First-principles data

Crystal  System  Method  Remark  O K-edge absorption threshold (taken at a cross-section of 0.25 Mb) [eV]  Spectral centroid E_c of the oxygen K-edge absorption in the range 528 to 548 eV [eV]  E_peak (O K-edge XAS, peak 1 of 4) [eV]  Photon energy of O K-edge absorption peak 2 of 4 [eV]  Position of the 3rd of 4 oxygen K-edge X-ray absorption peaks [eV]  E_peak (O K-edge XAS, peak 4 of 4) [eV]
a-InGaZnO4 at a low density of 5.24 g/cm³  O atom (neighbours Ga at 1.90 Å (which has 4 O), Ga at 1.96 Å (3 O), Ga at 1.99 Å (4 O); 2.03 Å from the defect) at an O vacancy (charge 0; the missing O was bonded to 2 Ga and 1 Zn; nearest metals Ga at 1.7 Å, Ga at 1.8 Å, Zn at 1.9 Å, Zn at 2.9 Å and Zn at 3.6 Å), 1 eV broadening applied, energy calibrant: measured ZnO peak  r²SCAN with half a core hole  such values missed their lab check; a learned potential made the glass  532.20  538.73  534.6  536.8  543.3  547.0